Within PBEsol ΔSCF on r2SCAN+rVV10 geometries, a surface Al atom (bonded to 3 O, and to I of the adsorbate; 0.4 Å above the adsorbate-free surface's top heavy atom; one of 3 alike) beside intact adsorbed HfI4 on clean (0001)-oriented α-Al2O3 surface (coverage 0.73 per nm²) (remark: its lab check passed, but had no case like this; its calibration, in a metal, may not carry over; at best metastable, as a reacted form is lower) is found to have a BE(Al 2p3/2) relative to E_vac of the surface prior to adsorption (single-line experimental calibration) of 78.71 eV.